We ran r2SCAN molecular dynamics on one impact of a neutral 25 eV Ar atom on fluorinated monoclinic HfO2(-111) surface with 18.3 F atoms per nm² (incident along the normal, aimed at a point 0.1 Å from the middle of the widest gap between the top atoms, on a line that passes 1.73 Å from F 1.0 Å above the top and 1.85 Å from F 0.3 Å above the top, slab at 0 K) (remark: not checked against measurements; one trajectory, not a mean) and found that its final translational energy E_f of scattered Ar is 8.23 eV, its scattered Ar energy normalized to its incident energy is 32.9 %, its off-normal exit angle of the reflected Ar projectile is 19 deg and its angle between the incoming and outgoing velocity vectors of the reflected argon is 161 deg. When fluorine substituting for oxygen in amorphous InGaZnO4 (O site with Ga–O = 1.89 Å, Zn–O = 2.07, 2.15 Å and In–O = 2.13 Å before defect formation) is calculated with HSE06 (relaxed in HSE06) (remark: a learned potential made the glass; not checked against measurements; one site in one model), the energy of reaction of ½F2 with the oxygen vacancy of charge 0 to give a filled site of charge +1 (Fermi level at the bottom of the conduction band, negative if energetically favourable) is -4.29 eV. We ran r2SCAN+rVV10//rev-vdW-DF2 on acetylacetonate release MoO2(acac)* → MoO2* + acac* on molybdenum (110) (acac: acetylacetonate) (remark: the same calculation in rev-vdW-DF2 missed its lab check; the barrier may be too low, as DFT didn't follow the whole path; an earlier saddle may be higher) and found that its E_a from the adsorbed reactant is 0.93 eV. When a carbon–gold defect pair (C_Si–Au_Si) in diamond cubic elemental silicon (Fd-3m) (charge 0, spin 1/2, about Cs symmetry, nucleus: Si with 3 Si at 2.35 Å and 1 Au at 2.52 Å, with the most spin) is calculated with HSE (remark: the isotropic part lacks core polarization), the Fermi-contact hyperfine coupling a for silicon-29 is -181 MHz and the ²⁹Si anisotropic hyperfine parameter b (with A∥ = a + 2b) is -33.5 MHz. When Mg,O-codoped wurtzite Al0.67Sc0.33N with 2.08% of the cation sites occupied by Mg and 2.08% of the anion sites by O (stress-free, one Al31Sc16MgN47O SQS, homogeneous ferroelectric reversal along the path through the layered-hexagonal nonpolar reference) is calculated with GGA-PBEsol (remark: not checked against measurements), the polarization reversal barrier is 50.5 meV per formula unit and the relative energy of the reversed state (initial state = 0, dopants not redistributed) is 4.6 meV per formula unit. We ran GGA-PBEsol on a random distribution of interstitial nitrogen in NiAl (nickel monoaluminide) (Pm-3m) (11.8 defects per 100 lattice sites) and found that its ρ_calc is 5.81 g cm⁻³ and its (V − V_perfect)/V_perfect at equal number of lattice sites (uncertainty ≥ 0.5 pp) is 8.8 %. We ran r2SCAN+rVV10 on SiH3(NMe2) adsorbed on bare α-quartz SiO2(0001), closed by siloxane bridges (0.70 intact molecules per nm²) and found that its Q_Bader(adsorbate), net is 0.03 e and its vacuum-level change caused by the adsorbate is -0.08 eV. When RuO4 adsorbed on a full inhibitor layer of ethanol (bound by EtOH → C2H5O* + ½ H2; 6.7 per nm²) on clean TiN(100) surface (simulation cell cross-section 1.78 nm²) is calculated with transition-state theory on r2SCAN+rVV10 (remark: not checked against measurements; its electronic state is in doubt; the adsorbed precursor is ionized, so this holds only at about one per cell; with estimated vibrations), the k_B T² d ln k_des/dT for molecular desorption at 250 °C is 0.98 eV, the log10 of the frequency factor for molecular desorption in s⁻¹ at 250 °C is 15.4, the decadic logarithm of the molecular desorption rate constant in s⁻¹ at 150 °C is 3.7, the decadic logarithm of the molecular desorption rate constant in s⁻¹ at 250 °C is 6.0 and the decadic logarithm of the molecular desorption rate constant in s⁻¹ at 350 °C is 7.5. We ran B2GP-PLYP-D3(BJ)//ωB97X-D3(BJ) on gas-phase negative ion formation via e⁻ + ZrH2Cl → ZrH2 + Cl⁻ (remark: not checked against measurements; a structure keeps a stray imaginary mode) and found that its thermodynamic energy threshold E_thr at 0 K is 1.88 eV. We ran transition-state theory on rev-vdW-DF2//r2SCAN+rVV10 (no better than guessing on published processes) on the initial uptake of MoCl5 after the inhibitor C6H6 (100 Pa; a full layer wherever it stays) on bare W(110) versus amorphous Si3N4 with 4.3 NH2 and 4.3 NH per nm² (precursor partial pressure 10 Pa) (remark: this method missed its lab check on sticking probabilities; first steps on ideal surfaces, not a film's selectivity; one patch of a glass that a learned potential made; the slab has a lower form; this approach missed its lab check on selectivity; uptake on Si3N4 may be too high; uptake on W(110) is rough) and found that its orders of magnitude by which uptake on W(110) is faster than on Si3N4 at 250 °C is -4.7 and its orders of magnitude by which uptake on W(110) is faster than on Si3N4 at 400 °C is -4.5. When brittle cleavage on a (10-10) plane containing an interstitial hydrogen layer in AlN (aluminium nitride) (P63mc) (wurtzite, 12.95 H atoms/nm² (2 per primitive surface cell), charge-neutral supercell, cleaved across an interlayer spacing of 1.79 Å, both faces terminated by Al and N, H on the relaxed cleavage surface) is calculated with r²SCAN (remark: may depend on the slab's thickness; may be a surface state), the E_vac − E_HOMO for the surface with H is 7.02 eV. We ran CCSD(T)//ωB97X-D3(BJ) on the gas-phase dissociative ionization e⁻ + AlCl3(NCMe) → AlCl2(NCMe) + Cl⁺ + 2 e⁻ (NCMe: acetonitrile) (remark: not checked against measurements) and found that its thermodynamic energy threshold E_thr at 0 K is 18.24 eV.